polar Pca2_1 Hf₀.₅Zr₀.₅O₂(001) slab between the Ta faces of two TaN(111) electrodes shorted together, 8 cation planes thick, ordered alloy, rock-salt TaN strained to fit the film, abrupt single-domain model, polarization counted from cubic fluorite, with 1 O removed for each outermost cation at its top interface, polarized away from the top interface, planes counted from the interface that the polarization points away from
functional: r²SCAN+rVV10
remark: not checked against measurements
density of states at the Fermi level in cation plane 1: 0.25 per eV per cation
density of states at the Fermi level in cation plane 2: 0.011 per eV per cation
density of states at the Fermi level in cation plane 3: 0.00083 per eV per cation
density of states at the Fermi level in cation plane 4: 6.2e-05 per eV per cation
density of states at the Fermi level in cation plane 5: 5.1e-05 per eV per cation
density of states at the Fermi level in cation plane 6: 0.00069 per eV per cation